CoNi3Si4 (Pm) (sheared by +4.5% between the [100] and [010] axes) was studied in GFN1-xTB (tight binding), where its E_strain equals 4.740 meV per atom and its shear stress τ equals 2.514 GPa.
ordered Sn0.5Ge0.25Si0.25O2 (Cmmm) (under uniaxial strain of -0.75% in the [010] direction) was studied in PBEsol, where its E_strain equals 0.933 meV per atom and its uniaxial stress σ (positive in tension) equals -3.402 GPa.
ZrO2 (Pbcn) (sheared by +4.5% between the [100] and [001] axes) was studied in MACE-MPA-0 (machine-learned potential), where its E_strain equals 8.323 meV per atom and its shear stress τ equals 4.455 GPa.
ordered Ge0.25Si0.75O2 (C2/m) ((001) biaxial strain, ε∥ = +2.4%, ε⊥ = 0) was studied in rigid-ion Morse (force field), where its E_strain equals 22.01 meV per atom and its ⟨σ∥⟩ (tension positive) equals 16.18 GPa.
ScInN2 (R-3m) (-4.5% uniaxial strain along [0001]) was studied in revPBE (remark: doubtful: it includes the strain energy of another functional's geometry), where its E_strain equals 42.26 meV per atom.
ordered In0.5GaAl0.5O3 (Cm) ((001)-plane biaxial strain: -0.8%) was studied in PBEsol, where its E_strain equals 1.540 meV per atom and its ⟨σ∥⟩ (tension positive) equals -2.432 GPa.
Within PET-MAD-S 1.6 (machine-learned potential), ordered In1.5Ga0.5O3 (R3) ((11-20)-plane biaxial strain: +2.4%) is found to have an E_strain of 11.05 meV per atom and a ⟨σ∥⟩ (tension positive) of 6.033 GPa.
Within PET-MAD-S 1.6+D3(BJ) (machine-learned potential), ordered GaTe0.25Se0.75 (P-3m1) (sheared by +4.5% between the [11-20] and [0001] axes) is found to have an E_strain of 1.540 meV per atom and a shear stress τ of 0.341 GPa.
Within r2SCAN, Ba2AlTaO6 (P4/mmm) (sheared by +3.6% between the [100] and [001] axes) is found to have an E_strain of 6.941 meV per atom and a shear stress τ of 4.801 GPa.
Within PET-MAD-S 1.6 (machine-learned potential), Nb4N5 (I4/m) (-3% biaxial strain in the (100) plane) is found to have an E_strain of 37.02 meV per atom and a ⟨σ∥⟩ (tension positive) of -18.38 GPa.
Within PBEsol, Ba2TiSnO6 (P4/mmm) ((001)-plane biaxial strain: +2%) is found to have an E_strain of 10.02 meV per atom and a ⟨σ∥⟩ (tension positive) of 5.941 GPa.
An ultrathin sheet of As2Te3 (+1.5% uniaxial strain along the shortest lattice vector) was studied in PBEsol, where its E_strain equals 1.147 meV per atom and its 2D uniaxial stress σ (positive in tension) equals 0.682 N/m.
Within LDA, ordered MgS0.25Se0.25Te0.5 (P-42m) ((001)-plane biaxial strain: -0.5%) is found to have an E_strain of 0.179 meV per atom and a ⟨σ∥⟩ (tension positive) of -0.195 GPa.
Within PBEsol, LaY3O6 (Cm) (+0.8% uniaxial strain along [001]) is found to have an E_strain of 0.160 meV per atom and a uniaxial stress σ (positive in tension) of 0.463 GPa.
L12 Cu3Ag ((001)-plane biaxial strain: +1%) was studied in PET-OMat-S (machine-learned potential), where its E_strain equals 0.708 meV per atom and its ⟨σ∥⟩ (tension positive) equals 0.823 GPa.
ordered Sn0.2Si0.3Ge0.5 (C2) (under uniaxial strain of -3% in the [100] direction) was studied in GFN1-xTB (tight binding), where its E_strain equals 5.606 meV per atom and its uniaxial stress σ (positive in tension) equals -2.346 GPa.
ZrMo3C2N2 (P-3m1) (+1% biaxial strain in the (11-20) plane) was studied in PET-OMAD-S (machine-learned potential), where its E_strain equals 4.068 meV per atom and its ⟨σ∥⟩ (tension positive) equals 5.850 GPa.
Within rSCAN, Ag3AuCu2Sn2 (Amm2) ((001) biaxial strain, ε∥ = -2.25%, ε⊥ = 0) (remark: doubtful) is found to have an E_strain of 12.65 meV per atom.
Within PET-OMat-S (machine-learned potential), NbCoCu (Imma) (under uniaxial strain of +1.2% in the [001] direction) is found to have an E_strain of 0.896 meV per atom and a uniaxial stress σ (positive in tension) of 1.839 GPa.
TaVO5 (Pmn2_1) ((100)-plane biaxial strain: +3%) was studied in PET-OMat-S (machine-learned potential), where its E_strain equals 15.52 meV per atom and its ⟨σ∥⟩ (tension positive) equals 5.569 GPa.
IrNi3Ge2Si2 (Pm) ((100) biaxial strain, ε∥ = +4.5%, ε⊥ = 0) was studied in PET-OMat-S (machine-learned potential), where its E_strain equals 47.15 meV per atom and its ⟨σ∥⟩ (tension positive) equals 10.94 GPa.
Within PBEsol, PbBi2TiO6 (R3) ((0001) biaxial strain, ε∥ = +2%, ε⊥ = 0) is found to have an E_strain of 9.255 meV per atom and a ⟨σ∥⟩ (tension positive) of 5.045 GPa.
Within CHGNet 0.3.0 (machine-learned potential), Li2TaNbO6 (R3) (+3% biaxial strain in the (0001) plane) is found to have an E_strain of 9.554 meV per atom and a ⟨σ∥⟩ (tension positive) of 4.302 GPa.
C54 TiSi2 (Fddd) ((010) biaxial strain, ε∥ = +3%, ε⊥ = 0) was studied in SevenNet-l3i5 (machine-learned potential), where its E_strain equals 29.64 meV per atom and its ⟨σ∥⟩ (tension positive) equals 10.17 GPa.
Within PBEsol, TiSiO4 (P2) ((100)-plane biaxial strain: -1.5%) is found to have an E_strain of 1.623 meV per atom and a ⟨σ∥⟩ (tension positive) of -0.711 GPa.
Within rigid-ion Morse (force field), ordered Ge0.5Si0.5O2 (Cmmm) ((001)-plane biaxial strain: +1%) is found to have an E_strain of 2.506 meV per atom and a ⟨σ∥⟩ (tension positive) of 4.408 GPa.
Within MACE-MPA-0 (machine-learned potential), CoPdNi (P3m1) ((11-20) biaxial strain, ε∥ = +3%, ε⊥ = 0) is found to have an E_strain of 27.98 meV per atom and a ⟨σ∥⟩ (tension positive) of 10.83 GPa.
Within GFN1-xTB (tight binding), fluorite-type CoSi2 (Fm-3m) (-1% uniaxial strain along [111]) is found to have an E_strain of 0.671 meV per atom and a uniaxial stress σ (positive in tension) of -1.602 GPa.
Within r2SCAN+D3(BJ), Ga2TeSe (P3m1) (-1.6% biaxial strain in the (0001) plane) is found to have an E_strain of 5.094 meV per atom and a ⟨σ∥⟩ (tension positive) of -1.847 GPa.
Within rev-vdW-DF2, Ta2Nb4C3 (P-3m1) (under uniaxial strain of +0.75% in the [1-100] direction) is found to have an E_strain of 0.798 meV per atom and a uniaxial stress σ (positive in tension) of 2.232 GPa.
Mg2GeSiN4 (Pc) (+2% uniaxial strain along [100]) was studied in PET-OMAD-S (machine-learned potential), where its E_strain equals 3.476 meV per atom and its uniaxial stress σ (positive in tension) equals 5.034 GPa.
Within GFN1-xTB (tight binding), ordered InAs0.5P0.5 (P-4m2) ((001) biaxial strain, ε∥ = +2.4%, ε⊥ = 0) is found to have an E_strain of 11.87 meV per atom and a ⟨σ∥⟩ (tension positive) of 2.753 GPa.